First-principles data

HSE06-D3(BJ)//r2SCAN+rVV10 gives the etch step (*Si)3SiBr + H2O(g) → (*Si)2SiBr(OH) + *SiH (H2O breaking the Si-Si back bond) on Br-Si(111) surface with each top Si atom singly terminated (1.15 nm² cell) (remark: r2SCAN+rVV10 missed its lab check on barriers; a higher saddle may lie on the way) an activation barrier (from the adsorbed state) of 2.83 eV, a transition-state energy (relative to the separated reactants) of 2.76 eV, a reverse barrier of 1.91 eV and an overall barrier (largest rise from any state to a later one) of 2.83 eV.
rev-vdW-DF2//r2SCAN+rVV10 predicts that the reaction C10H23OSi* + H* → C10H24OSi at a full inhibitor layer of (dimethylamino)dimethyl(octyl)silane (bound by SiMe2(nOct)(NMe2) + H* → SiC10H23* + C2H7N; 0.7 per nm²) on methylated amorphous SiO₂ with 2.8 Si-CH₃/nm² and 1.4 OH/nm² (model of SiOCH) (1.45 nm² cell) (remark: r2SCAN+rVV10 missed its lab check on layers' densities and losses; crowded by its periodic images; from a constrained structure, not a true saddle; one patch of a glass that a learned potential made; the products lie above the transition state; the saddle may be that of another motion; the slab may have a lower form) has an activation barrier of 5.22 eV.